Calculated properties

RPBE ΔSCF on r²SCAN+rVV10 geometries predicts that a surface Ru atom (bonded to 6 Al and 4 Ru, and to Cl of the adsorbate; 0.1 Å above the adsorbate-free surface's top heavy atom; one of 2 alike) beside intact adsorbed SiMe2Cl2 on bare RuAl(110) (coverage 1.00 per nm²) (remark: its lab check passed, but had no case like this; at best metastable, as a reacted form is lower) has a core-level Ru 3d5/2 binding-energy shift (relative to the substrate's own line) of -0.01 eV.